First-principles data

We ran DFT (r2SCAN) on Mg2ZnN2 (R-3m) (temperature: 300, grain: 20) and found that its lattice thermal conductivity in its best direction at 300 K by the Boltzmann equation in r2SCAN is 45.45 W/(m K), its mean lattice thermal conductivity with one isotope of each element at 300 K by the Boltzmann equation in r2SCAN is 42.92 W/(m K), its share of the heat-carrying phonons' scattering that is by four-phonon collisions at 300 K by the Boltzmann equation in r2SCAN is 5.2 %, its free path beyond which half of the heat is carried at 300 K by the Boltzmann equation in r2SCAN is 123.9 nm, its lattice thermal conductivity along a at 300 K by the Boltzmann equation in r2SCAN is 34.99 W/(m K) and its lattice thermal conductivity along b at 300 K by the Boltzmann equation in r2SCAN is 34.99 W/(m K). When MoSI (F-43m) (temperature: 300) is calculated with DFT (r2SCAN), the lattice thermal conductivity in its best direction at 300 K by the Boltzmann equation in r2SCAN is 4.19 W/(m K), the mean lattice thermal conductivity with one isotope of each element at 300 K by the Boltzmann equation in r2SCAN is 4.24 W/(m K), the share of the heat-carrying phonons' scattering that is by four-phonon collisions at 300 K by the Boltzmann equation in r2SCAN is 3.1 %, the free path beyond which half of the heat is carried at 300 K by the Boltzmann equation in r2SCAN is 42.8 nm, the lattice thermal conductivity along a at 300 K by the Boltzmann equation in r2SCAN is 4.19 W/(m K) and the lattice thermal conductivity along b at 300 K by the Boltzmann equation in r2SCAN is 4.19 W/(m K).